formula  symmetry  system  theory  remark  result
bare Cu(111) following oxygen adsorption, 6.1 × 10¹⁴ cm⁻² O added  -  reaction H2O(g) → O(surface) + H2(g), 0.66 nm² supercell  RPBE//r2SCAN+rVV10  r2SCAN+rVV10 missed its lab check  mean differential reaction energy over the range from zero to this coverage 1.28 eV
the transition state of the gas-phase abstraction Ru(dmbd)(CO)3 + CH3 → Ru(CH3C(CH2)C(CH2)CH2)(CO)3 + CH4  -  doublet path; dmbd: 2,3-dimethylbutadiene  ωB97X-D3(BJ)  -  absolute value of the imaginary frequency 1802 cm⁻¹; sum of Hirshfeld atomic charges Σq over the fragment from reactant 1 0.01 e; integrated spin density on the atoms of reactant 1 0.48
(001) SrTiO<sub>3</sub>/BaZrO<sub>3</sub> perovskite SL  -  2 and 2 cation planes in turn, stress-free, space group Pc, pseudocubic axes a ≤ b  r2SCAN+rVV10  not checked against measurements; omits the quantum motion that keeps real SrTiO3 non-polar  mean polar displacement Δ_Ti along a 0.161 angstrom; site-averaged Ti polar displacement δ<sub>b</sub> 0.161 angstrom; c component of the average Ti polar displacement 0.044 angstrom
amorphous SiO<sub>2</sub> slab bearing 4.1 OH per square nanometer of surface  -  gain peak (mostly the O-H stretch of hydrogen-bonded OH bonded to Si) in the infrared difference spectrum (after less before, reacting groups only, field normal to the surface, 20 cm-1 line width) of the step O-H* + SiPh(OMe)3 → O-SiPh(OMe)2* + MeOH, 1.5 nm² surface cell  r2SCAN+rVV10  not checked against measurements; one small patch, and a learned potential made the glass; the product may have lower forms  integrated absorption intensity A gained per cell, as for one IR line of equal height 190 km/mol
surface decomposition of AlBrI* to AlI* + Br* on the Al termination of Al<sub>3</sub>Ta(110)  -  -  RPBE//rev-vdW-DF2  this method puts whole depositions too far uphill; the surface itself rearranges  ΔE of reaction with adsorbates at infinite separation 0.42 eV
gas-phase reaction InBr3(AsH3) → InBr3 + AsH3  -  -  a collision-limit estimate on ωB97M-V//PBE0-D3(BJ)  not checked against measurements; at the collision or kT/h limit  log10 of an upper bound on the high-pressure rate constant in s⁻¹ at 400 °C 13.1
amorphous Ga2O3  -  O atom (bonded to 3 Ga; 3.48 Å from the defect) at interstitial H (charge +1; as a hydroxyl; nearest metals Ga at 2.5 Å, Ga at 2.6 Å, Ga at 2.9 Å, Ga at 3.0 Å and Ga at 3.3 Å)  LAK on r2SCAN geometries  such values missed their lab check; a learned potential made the glass  ¹⁷O quadrupolar coupling constant C_Q 5.99 MHz
O interstitial defect in a low-density amorphous InGaZnO<sub>4</sub> network (4.75 g cm⁻³)  -  charge -1, with O bonded to Zn at 1.94 Å, Zn at 2.07 Å  r2SCAN  a learned potential made the glass  net Bader charge of that oxygen atom -0.80 e
AlAs  F-43m  perfect screw dislocation, Burgers vector 1/2⟨110⟩, line along ⟨110⟩, core structure: shuffle set, in the middle of a six-membered ring, dipole array with cores 20 Å apart  r2SCAN  not checked against measurements  minimum Al-As bond length in the core 2.39 angstrom; largest Al–As bond distance in the core region 2.67 angstrom
cubic Si  No. 227  gallium impurity on a silicon site at a pure-edge Lomer dislocation, Burgers vector 1/2⟨110⟩, line along ⟨110⟩, glide plane (001), core structure: 5/7 ring, one defect per 15.4 Å of line  HSE06 on r2SCAN geometries  not checked against measurements; the crystal between the cell's cores is strongly sheared  thermodynamically stable defect charge state at the core, midgap Fermi level -1 e; stable q (bulk site, E<sub>F</sub> − E<sub>V</sub> = E<sub>g</sub>/2) -1 e
second intermediate in the aqueous oxidation of the Si-Ge bond of SiH2(OH)-Ge(SiH3)3 (a cluster model of SiGe) by H2O2  -  3 further explicit waters, etchant at 1 mol/L, multistep oxidation; at this point: adduct  ωB97M-V/SMD//B3LYP-D4  -  Si-Ge Wiberg bond order (bond to the leaving group) 0.93; q<sub>IAO</sub>(central Si) 0.87 e; partial charge on the leaving germanium from intrinsic atomic orbital analysis -0.32 e
gas-phase ligand exchange via proton transfer NbCl<sub>5</sub> + HN(CH<sub>3</sub>)<sub>2</sub> → Nb(N(CH<sub>3</sub>)<sub>2</sub>)Cl<sub>4</sub> + HCl  -  -  ωB97M-V//ωB97X-D3(BJ)  this method missed its lab check on activation energies  enthalpy of the singlet transition state relative to the separated reactants at 298 K 31.8 kJ/mol
gas-phase dissociative electron attachment e⁻ + AuMe → Au + CH3⁻  -  -  CCSD(T)//ωB97X-D3(BJ)  not checked against measurements  minimum energy thermochemically required for the reaction at 0 K 2.62 eV
amorphous InGaZnO_x (In/Ga/Zn molar ratio 2/1/3)  -  O atom (neighbours Zn at 1.95 Å (which has 4 O), Zn at 2.01 Å (4 O), Zn at 2.08 Å (4 O), Ga at 2.10 Å (4 O); 2.51 Å from the defect) at an O vacancy (charge +1; the missing O was bonded to 2 In, 1 Ga and 1 Zn; nearest metals Ga at 1.8 Å, In at 2.3 Å, In at 2.4 Å, Zn at 2.5 Å and Ga at 3.2 Å)  HSE06 on r2SCAN geometries  a learned potential made the glass; it may ionize in a larger cell; this form is never the stable one in HSE06  local s spin magnetization inside the PAW sphere 0.007 electrons; n<sub>p</sub>↑ − n<sub>p</sub>↓ within the atomic PAW sphere 0.030 electrons
free-standing (011) slab of polar orthorhombic (Pca21) HfO<sub>2</sub> with 8 cation layers  -  P along c, 2 F⁻ adsorbed on the P+ surface and 2 F substituting for O on the P− surface per 37 Å²  one-shot HSE06 on r2SCAN+rVV10 orbitals and geometries  not checked against measurements  parent bulk phase energy with the monoclinic (P21/c) bulk set to zero 71.9 meV per cation
monoclinic YAl<sub>3</sub>N<sub>4</sub>  No. 8  substitutional Na impurity at the Al site (NaAl), chemically ordered alloy, 2a site, 4 N neighbors, mean bond length 1.95 Å  G0W0 from r2SCAN + r2SCAN relaxation energies  the host's gap may be too narrow; not converged with the cell's size; not checked against measurements  (0/−1) CTL above the VBM 1.49 eV; (−1/−2) CTL above the VBM 1.35 eV
an isolated pair of neutral Rh and Bi atoms  -  lowest electronic state found, spin-unrestricted  scalar-relativistic LDA  unlike r2SCAN's  net number of unpaired spins at a separation of 0.5 Å 0.00; net number of unpaired spins at a separation of 1.5 Å 0.00; net number of unpaired spins at a separation of 2.4 Å 0.00
bare TiN(100)  -  reaction [C2H5O]* + Mo(PhEt)2 → [C2H5O]Mo(PhEt)* + PhEt (Mo(PhEt)2 = bis(ethylbenzene)molybdenum) at a full inhibitor layer of ethanol (bound by EtOH → C2H5O* + ½ H2; 6.7 per nm²), less one molecule per cell,, 1.78 nm² cell  r2SCAN+rVV10  an unconfirmed saddle  reacting Mo–O bond distance at the saddle point 3.03 angstrom; d(Mo–C)_TS, shortest of 6 reacting pairs 3.21 angstrom; longest reacting Mo–C bond distance in the transition-state structure, of 6 5.68 angstrom
Ru(hfac)2(CO)2 adsorbed on Ru(0001)  -  hfac: hexafluoroacetylacetonate  RPBE//rev-vdW-DF2  the same calculation in rev-vdW-DF2 missed its lab check  adsorption energy E<sub>ads</sub> (negative = bound) 1.03 eV; ΔE<sub>form</sub>, energy zero set by solid Ru and CH<sub>4</sub>, H<sub>2</sub>O, HF and H<sub>2</sub> gases 27.76 eV
amorphous InGaZnO_x (In/Ga/Zn molar ratio 1/1/2)  -  O atom (bonded to 2 In and 1 Zn; 3.20 Å from the defect) at an O vacancy (charge 0; the missing O was bonded to 2 In and 2 Zn; nearest metals Zn at 1.7 Å, In at 1.7 Å, In at 2.3 Å, Zn at 3.0 Å and Ga at 3.5 Å)  HSE06 on r2SCAN geometries  such values missed their lab check; a learned potential made the glass; the structure isn't a minimum in HSE06  ¹⁷O quadrupolar coupling constant C_Q 5.88 MHz
electron-impact dissociative attachment of CHF<sub>2</sub>Br gas forming CHF<sub>2</sub> and Br⁻  -  -  ωB97M-V//ωB97X-D3(BJ)  not checked against measurements  minimum energy thermochemically required for the reaction at 0 K -0.31 eV
wurtzite Al<sub>0.83</sub>Sc<sub>0.17</sub>N doped with 16.7% Gd on the cation sites  -  fully relaxed, single Al<sub>32</sub>Sc<sub>8</sub>Gd<sub>8</sub>N<sub>48</sub> SQS  r2SCAN+rVV10  -  cell volume normalised by the number of cation sites 24.26 Å3; c/a axial ratio 1.545; average internal structural parameter u 0.3924
cleavage of the Si–H bond in the SiGe cluster model Si(GeH<sub>3</sub>)<sub>2</sub>F–H by HF in aqueous solution  -  explicit solvation by 3 further H2O, 1 mol dm⁻³ etchant, by an associative mechanism  ωB97M-V/SMD//B3LYP-D4  this method missed its lab check  Gibbs free energy of association of the separated reactants into the reactant complex at 25 °C 25.4 kJ/mol; free energy of TS1 (Si–F formation with H transfer) relative to the isolated reactants at 25 °C 27.9 kJ/mol; Gibbs free energy of the intermediate (adduct) relative to the separated reactants at 25 °C 25.0 kJ/mol; Gibbs free energy ΔG at 25 °C of the second transition state, in which the Si–H bond breaks and hydrogen is transferred, referenced to infinitely separated reactants 64.5 kJ/mol; Gibbs free energy change from the separated reactants to the product complex at 25 °C -61.2 kJ/mol
Ir(111), with a quarter layer of O in fcc hollows (2×2)  -  C atom (bonded to 3 H and N; C-N 1.46 Å; one of 8 alike) of intact adsorbed Ta(NMe2)5, coverage 0.98 per nm²  PBEsol ΔSCF on r2SCAN+rVV10 geometries  not checked against measurements; at best metastable, as a reacted form is lower  ΔBE(C 1s) vs. C bonded to 3 H and N in Ta(NMe2)5(g), after adding the work function Φ of the adsorbate-free surface 0.46 eV